Calculated properties

Calculations on Co_2 on F-terminated Si(100)-(2×1), one F per dimer atom (lowest-energy configuration found, surface reaction allowed) with DFT-PBEsol (remark: the same calculation in r2SCAN+rVV10 missed its lab check; an atom lies within the surface; it reacts with the surface, and a lower structure may well be missing) yield a binding energy per atom against isolated adatoms (positive if bound) of -0.04 eV, an energy per atom relative to the bulk metal of 0.60 eV and a binding energy per atom against free atoms (positive if bound) of 5.22 eV.